First-principles data

When antipolar orthorhombic Pbca ZrO$_2$ with cation fractions of 6.25% aluminum and 6.25% tantalum (epitaxially strained to the (001) plane of the polar phase at 0% biaxial strain, in its own lowest-energy orientation, single Zr$_{28}$Al$_2$Ta$_2$O$_{64}$ SQS) is calculated with HSE06 on r2SCAN+rVV10 geometries (remark: not checked against measurements), the highest filled level relative to the polar Pca21 film's (aligned at the anions) is -0.04 eV and the lowest empty level relative to the polar Pca21 film's (aligned at the anions) is -0.15 eV.
We ran HSE06 on r2SCAN+rVV10 geometries on ferroelectric Pca21-phase Hf$_{0.5}$Zr$_{0.5}$O$_2$ with uncompensated V_O (1.56% of O sites) (epitaxially strained to the (111) plane of the polar phase at -2% biaxial strain, in its own lowest-energy orientation, single Hf$_{16}$Zr$_{16}$O$_{63}$ SQS) (remark: not checked against measurements) and found that its highest filled level relative to the polar Pca21 film's (aligned at the anions) is 0.00 eV and its lowest empty level relative to the polar Pca21 film's (aligned at the anions) is 0.00 eV.
We ran HSE06 on r2SCAN+rVV10 geometries on vacancy-compensated Mg-doped Hf$_{0.5}$Zr$_{0.5}$O$_2$ (monoclinic, P21/c) with 6.25% Mg on cation sites and 3.12% vacancies on O sites (epitaxially strained to the (001) plane of the polar phase at +2% biaxial strain, in its own lowest-energy orientation, single Hf$_{15}$Zr$_{15}$Mg$_2$O$_{62}$ SQS) (remark: not checked against measurements) and found that its highest filled level relative to the polar Pca21 film's (aligned at the anions) is -0.01 eV and its lowest empty level relative to the polar Pca21 film's (aligned at the anions) is -0.08 eV.
We ran HSE06 on r2SCAN+rVV10 geometries on monoclinic (P21/c) ZrO2 with Ga on 12.5% of the cation sites and compensating vacancies on 3.12% of the O sites (clamped to the polar phase's (111) plane at 0% biaxial strain, in its own lowest orientation, one quasi-random Zr28Ga4O62 cell) (remark: not checked against measurements; the polar phase is strongly distorted; the monoclinic phase is strongly distorted) and found that its highest filled level relative to the polar Pca21 film's (aligned at the anions) is -0.10 eV and its lowest empty level relative to the polar Pca21 film's (aligned at the anions) is -0.22 eV.